Simulation summary

Q: What does DFT (PBEsol) give for Sc2NiAg [P4/mmm]?
A: The mean atomic volume is 17.3 Å3/atom.

Task: estimate the rigid-ion Morse (force field) result for Sr2CaSn3O9 [Pm].
Answer: frequency of the lowest Γ-point optical mode (negative values denote imaginary frequencies) 49.60 cm^-1